{"formula": "wurtzite aluminium nitride", "case": "Ca substitutional on Al complexed with a Ga substitutional on Al, charge +1, spin 1, about C1 symmetry, nucleus: N with 3 Al at 1.91 to 1.94 Å and 1 Ca at 2.23 Å, 3.75 Å from the atom with the most spin", "xc": "HSE06", "smallest-magnitude principal value of the ¹⁴N hyperfine tensor [MHz]": -6.61, "¹⁴N A-tensor eigenvalue of intermediate magnitude [MHz]": -6.64, "largest-magnitude principal value of the ¹⁴N hyperfine tensor [MHz]": 46.9, "core-polarization contribution to the ¹⁴N isotropic hyperfine coupling constant [MHz]": -17.7}